optB88-vdW on rev-vdW-DF2 geometries predicts that an ordered monolayer of the phosphonic acid C11H23O3P (R-PO(OH)2 → RPO3H* + ½ H2, R = undec-10-enyl) on bare Ni(111) substrate (areal density 4.81 nm⁻², 1-molecule supercell) (remark: not checked against measurements; uncertain by about 0.2 μB) has a change in the ferromagnetic slab's spin moment on coating of 0.2 μB per molecule.